Calculated properties

- Si3N4, recoiling Si atom, β-Si3N4 structure, bonded to 4 N, 182-atom cell at 0 K, kicked about 3° off the line of one of its bonds, towards that neighbour, 3° from pointing at a bonded neighbour, 90° from the c axis, on a line that passes 0.1 Å from the N atom 1.7 Å ahead, one trajectory after a recoil of 22.6 eV: r2SCAN molecular dynamics ΔE_pot at 3.61 fs (relative to the pristine crystal) 5.54 eV, ΔE_pot at 5.45 fs (relative to the pristine crystal) 10.22 eV, ΔE_pot at 7.47 fs (relative to the pristine crystal) 8.99 eV, ΔE_pot at 10.97 fs (relative to the pristine crystal) 9.01 eV, ΔE_pot at 16.29 fs (relative to the pristine crystal) 12.14 eV, ΔE_pot at 24.18 fs (relative to the pristine crystal) 13.38 eV
- gas-phase dissociation GaHMeCl → GaMeCl + H: r2SCAN-D4//ωB97X-D3(BJ) (remark: not checked against measurements) bond dissociation energy (BDE) at 0 K 3.20 eV